Calculated properties

GGA-PBEsol run on rhombohedral yttrium bismuth oxide (YBiO3) [R3c], Br incorporated on the O sublattice, 8.33% Br finished: net magnetic moment of the simulation cell (spin only) = 1 μB, highest spin moment of any atom = 0.263 μB
PBEsol+D3(BJ) run on Cs2Cu3SnF12 [R-3m], neutral Cs vacancy, 36-atom cell (remark: not the ground state; doubtful: the moment doesn't fit the electron count, so bands are partly filled on this k-mesh) finished: net magnetic moment of the simulation cell (spin only) = 3.921 μB, highest spin moment of any atom = 0.486 μB
GGA-PBEsol run on orthorhombic indium titanium oxide (In2TiO5) [Cmcm], neutral Ti vacancy, 32-atom cell finished: net magnetic moment of the simulation cell (spin only) = 2 μB, highest spin moment of any atom = 0.574 μB
LDA run on cubic Fe-Co-Ni-Al compound FeCoNiAl [F-43m], Ru incorporated on the Co sublattice, 1 in 8 (remark: doubtful) finished: net magnetic moment of the simulation cell (spin only) = 31 μB